the gas-phase reaction ReO3(OiPr) → ReO3(OH) + propene was studied in PBE0-D3(BJ) (remark: not checked against measurements), where its one-step activation enthalpy at 298 K equals 178.2 kJ mol⁻¹ and its entropy of activation at 298 K and 1 bar (one step) equals 10 J/(mol K).
the gas-phase reaction Zn(NEtMe)2 + H2S → Zn(NEtMe)(SH) + HNEtMe was studied in r2SCAN-D4//PBE0-D3(BJ) (remark: not checked against measurements; the reactants first form a complex; the barrier from the reactants' complex may be much higher), where its one-step activation enthalpy at 298 K relative to the separated reactants equals -24.7 kJ mol⁻¹.
the gas-phase reaction HfCl4 + NH3 → HfCl3(NH2) + HCl was studied in PBE0-D3(BJ) (remark: not checked against measurements; the saddle lies below the separated products; the barrier from the reactants' complex may be much higher), where its one-step activation enthalpy at 298 K relative to the separated reactants equals 64.3 kJ mol⁻¹ and its single-step activation entropy from isolated reactants at T = 298 K, p = 1 bar equals -131 J/(mol K).
Within ωB97M(2)//PBE0-D3(BJ), the gas-phase reaction SnF4 + NH3 → SnF3(NH2) + HF (remark: not checked against measurements; the saddle lies below the separated products; the reactants first form a complex; the barrier from the reactants' complex may be much higher) is found to have a one-step activation enthalpy at 298 K relative to the separated reactants of -2.8 kJ mol⁻¹.